First-principles data

Q: What does HSE06 give for LaFeSi (P4/nmm) (under biaxial strain of +1.5% in the (100) plane)?
A: The computed band gap is 0.00 eV.

Task: estimate the r2SCAN result for NbZnCd₂In₃ (C2/m).
Answer: volume 21.9 Å³ per atom